We ran HSE06 hybrid DFT on MoIrAl (Imma) and found that its V/N is 14.5 Å^3/atom. When Ag1 Co1 Sn4 (P4/mmm, tetragonal) is calculated with PET-OMat-S (machine-learned potential), the elastic stiffness constant C44 is 13.54 GPa, the VRH Poisson's ratio is 0.351, the longitudinal wave speed cL in a polycrystal is 3.158 km s⁻¹, the shear sound speed (polycrystalline) is 1.512 km s⁻¹ and the Debye temperature from elastic wave velocities is 177.6 K.